First-principles data

## CuAl2-type FeGe2
PBEsol results
remark: without LO-TO splitting
highest zone-center phonon frequency: 309 cm-1

## HfSSe in P3m1, No. 156
r²SCAN+D3(BJ) results
remark: without LO-TO splitting
highest zone-center phonon frequency: 322 cm-1

## Cd5S3SeTe2Zn in Cm, No. 8, biaxially strained by -3% in the (010) plane, cell otherwise fixed
PET-OMAD-S (machine-learned potential) results
remark: without LO-TO splitting
highest zone-center phonon frequency: 320 cm-1

## ScNaTe2 in P-421m, on the lattice of ScAgTe2
LDA results
remark: without LO-TO splitting
highest zone-center phonon frequency: 289 cm-1